Simulation summary

* beta-TiBr3 (P63/mcm), +3.6% biaxial strain in the (0001) plane, other dimensions held: PBE+D3(BJ) magnetic moment 0.1 μB/atom
* SSeTeZn3 (P3m1): PET-OMat-S (machine-learned potential) shear modulus (Hill average) 25.71 GPa, Young's modulus (Hill average) 66.34 GPa, elastic constant C11 92.55 GPa, elastic constant C12 33.87 GPa, elastic constant C13 29.66 GPa, elastic constant C33 102.8 GPa
* Sn5S8Se2 (P-3m1), P-3m1 order with 20% unlike pairs: LDA calculated smallest direct gap 1.183 eV
* ordered Sn0.75Si0.25O2 (P2), in the unit cell of Sn3GeO8: HSE06@PBE calculated band gap 2.9 eV
* HgZnS2 (P3m1), -3% uniaxial strain along [11-20]: Stillinger-Weber (force field) energy relative to the unstrained cell 4.960 meV/atom, uniaxial stress, positive in tension -2.106 GPa
* Ba2LaO6Ru (P-1): PBEsol lattice constant a 5.963 Å, lattice constant b 5.968 Å, lattice constant c 6.014 Å, density 6.624 g/cm³, mean distance to the nearest neighbour 2.144 Å, shortest distance from Ru to its first shell of neighbours 1.954 Å
* AgNi (R-3m): r2SCAN mean Fermi velocity 3.964 10⁵ m/s, largest spin moment on one atom 0.547 μB
* K5RbS6 (Amm2), (100)-plane biaxial strain: -1.5%: PBE lowest optical phonon at the zone centre (negative if imaginary) 69.42 cm⁻¹, mean electronic relative permittivity 3.076
* Co3Fe3Ni5Pt (Pm), +2.4% uniaxial deformation along [001]: LDA calculated band gap 0.0 eV
* In4GaAlP6 (Cm), +3% uniaxial strain along [100], other dimensions held: PBEsol mean distance to the nearest neighbour 2.479 Å, shortest distance from P to its first shell of neighbours 2.411 Å, longest distance from P to its first shell of neighbours 2.565 Å
* ordered Hf0.25Ti0.75O2 (C222): PBE calculated band gap 2.2 eV
* PdSi4Ti (Amm2): PBEsol density of states within about 0.2 eV of the Fermi level 0.601 states/eV per atom
* Al2GaN3 (Cm), (010)-plane biaxial strain: -1.5%: PBEsol longest distance from Al to its first shell of neighbours 1.893 Å, strain normal to the (010) plane 1.040 %
* Al2NP (P3m1), -0.5% biaxial strain in the (0001) plane: PBEsol volume 15 Å³/atom
* AgF6MnRb2 (Fm-3m), +1.6% uniaxial deformation along [111]: PET-OMat-S (machine-learned potential) energy relative to the unstrained cell 0.552 meV/atom, uniaxial stress, positive in tension 0.646 GPa
* AgCuNiSn (F-43m): TPSS density of states within about 0.2 eV of the Fermi level 0.447 states/eV per atom, mean Fermi velocity 7.329 10⁵ m/s
* Mo2Ni3Si Laves phase: PBE magnetic moment 0.0 μB/atom
* BiS3Sb (C2/m): rVV10 hole mass (harmonic mean over directions) 0.752 m_e
* monoclinic gallia: HSE06@PBE calculated band gap 4.0 eV [measured: band gap 4.9 eV (monoclinic)]
* AlTaO4 (aluminium tantalate) (Pbcn), (010)-plane biaxial strain: +1.6%: PBEsol energy relative to the unstrained cell 7.007 meV/atom, mean in-plane stress, positive in tension 6.883 GPa
* In2O3 (P3121), +0.5% biaxial strain in the (11-20) plane: r2SCAN calculated smallest direct gap 0.913 eV [measured: unstrained In2O3 (Ia-3): optical gap 3.7 eV]
* ordered Ta0.5Nb0.5As0.5P0.5 (Imm2), (001)-plane biaxial strain: +2.4%: PBE longest distance from Ta to its first shell of neighbours 2.650 Å, strain normal to the (001) plane -2.129 %
* spinel cobalt(II) orthosilicate: AM05+U magnetic moment 0.9 μB/atom
* InS, sheet: PBE lowest optical phonon at the zone centre (negative if imaginary) 36.02 cm⁻¹
* Nb3Mo2CN4 (Amm2), -0.75% biaxial strain in the (001) plane: PBE longest distance from Mo to its first shell of neighbours 2.206 Å, strain normal to the (001) plane 0.413 %
* SnTaVS6, sheet: PBEsol (remark: doubtful: it includes the strain energy of another functional's geometry) formation energy -0.7 eV/atom
* AuBi8Pd (C222): PBEsol density 11.60 g/cm³, mean distance to the nearest neighbour 2.916 Å, lattice constant a 6.658 Å, lattice constant b 12.59 Å, lattice constant c 6.744 Å, mean distance from the Bi site to its 4 nearest neighbours 3.105 Å
* NbSi2Ti (Pmmm): LDA transverse speed of sound in a polycrystal 3.418 km/s, elastic Debye temperature 466.7 K
* Al3As2O12P (C2), +1.6% uniaxial deformation along [001]: HSEsol calculated band gap 5.9 eV
* SrGa2Se4 (Cccm), +2.4% biaxial strain in the (010) plane: PBEsol electron effective mass 0.38 m_e
* ordered Mg0.5Zn0.5O (R-3m): WC hole mass (harmonic mean over directions) 1.088 m_e
* Ge2HfN4 (Cc): PBEsol volume 12 Å³/atom